Calculations on F6KNaNb [C2/c, no. 15] with r2SCAN yield an electron density of states mass of 26 m_e, an effective density of conduction states at 300 K of 3.4e+21 per cm³, a distance to the next conduction band of its spin of 0.00 eV, a distance to the conduction bottom of the other spin of 0.44 eV, a hole mass of 47 m_e and a hole density of states mass of 12 m_e.